Computed values

compound, symmetry, functional, calculated bandgap [eV]
LaAsOS2, "P21/c, No. 14", DFT-PBE, 1.8
HfCa6O8, "Fm-3m, No. 225", DFT-HSE06, 5.8
ZnCuNi2, "P4/mmm, No. 123", DFT-r2SCAN, 0.0
ReLi2O3, "C2/m, No. 12", DFT-r2SCAN, 0.0